crystal & space group & system & theory & calculated least direct gap [eV] & density [g/cm³] \\
\hline
triclinic ordered Ba$_{0.5}$Ca$_{0.5}$O$_2$ & P$\bar{1}$, triclinic & without spin polarization & PBE0 & 5.73 & 4.49 \\